First-principles data

Al5Co4Fe (P4/mmm) by PET-OMat-S (machine-learned potential) => formation energy per atom -0.56 eV atom⁻¹